According to PBEsol, a neutral Cd vacancy (site 4 of 4) in MgCd4Zn3S8 in Pm (32-atom cell) (remark: doubtful: the moment doesn't fit the electron count, so bands are partly filled on this k-mesh) has a net spin magnetisation per cell of 0.894 Bohr magnetons and a max. atomic spin moment ms of 0.180 Bohr magnetons.

According to PBEsol, the (101) surface of Ru4CuAl5 in P4/m (11.0 Å film) has an E_vac − EF of 4.3 eV.

According to r2SCAN, the (110) surface of La4YAu5 in P4/mmm (10.4 Å film) has a surface energy γ of 0.8 J/m^2.

At the r2SCAN+rVV10 level, YIrAl4Si2 in P4/mmm shows a density of electronic states g(E) within roughly 0.4 eV on either side of the Fermi level of 0.276 states/eV per atom.

According to WC, Ta at the Ba position (TaBa) in trigonal BaSi2 (16.7% Ta doping) has a density of electronic states g(E) within roughly 0.4 eV on either side of the Fermi level of 0.477 states/eV per atom.

According to DD-PBE0, K2Sc2TeSeS2 in Cm has a computed band-gap energy of 1.9 eV.

According to HSE06, Co2Ni2IrAl5 in C2/m has a volume per atom of 12 A^3/atom.

At the rVV10 level, Pt5Se7Te3 in Cm shows a heat of formation of -0.3 eV/atom.

According to HSE06, Pb substituting for Ga in TiCoPdGa in I-4m2 (1 in 8) has a density of electronic states g(E) within roughly 0.4 eV on either side of the Fermi level of 0.429 states/eV per atom.

At the r2SCAN level, PbBiO2F in P21/m shows a computed maximum gap around the Fermi energy of 2.674 eV and a computed energy of the lowest unoccupied state relative to the highest occupied state of 2.674 eV.

According to MS-PBEl, Cd at the Au position (CdAu) (5-fold site) in Sr2Au3Ga4Bi in C222 (1/9 substitution) (remark: doubtful: it includes the strain energy of another functional's geometry) has a substitution energy of 1.2 eV.

At the r2SCAN level, a NbMo2Pt(110) slab in Ama2 (thickness t = 8.2 Å) shows a surface energy γ of 2.7 J/m^2.